Computed values

Task: estimate the ωB97M-V/C-PCM//B3LYP-D4 result for the aqueous-phase F⁻ attack that cleaves the Si–N bond of the SiN_x model cluster Si(OH)$_{3}$-NHSi(NH$_{2}$)$_{3}$ (3 additional explicit waters, etchant concentration 1 mol/L, associative mechanism, alternative to the lowest-energy path located) (remark: this method missed its lab check; ωB97M-V's Si-N barriers are far below those from measured etch rates).
Answer: ΔG‡(25 °C, largest rise from reactants or any earlier minimum) 75.2 kJ/mol

Task: estimate the PBEsol on HSE06 geometries result for the tin–titanium complex ($\mathrm{Sn_{Hf}}$–$\mathrm{Ti_{Hf}}$) in monoclinic hafnium(IV) oxide (P2$_{1}$/c, No. 14) (charge -1, spin 1/2, about C1 symmetry, nucleus: Hf with 7 O at 2.05 to 2.25 Å, 3.38 Å from the atom with the most spin).
Answer: Voronoi spin population of the atom 0.006 electrons